DFT-PBEsol gives FeCoS2 (Imm2) an energy of formation of -0.4 eV per atom.